With r2SCAN on HSE06 geometries, we obtain for Ga on As's site in zinc-blende GaAs (F-43m) (charge -1, spin 1/2, about C3v symmetry, nucleus: As with 4 Ga at 2.45 to 2.46 Å, 8.09 Å from the atom with the most spin, mean of 3 alike) (remark: the isotropic part lacks core polarization; in a test radical the isotropic part was over 25% off the all-electron value) an isotropic part of the ⁷⁵As hyperfine interaction of 15.3 MHz and a b(⁷⁵As) (anisotropic hf term, A∥ = a + 2b) of 6.18 MHz.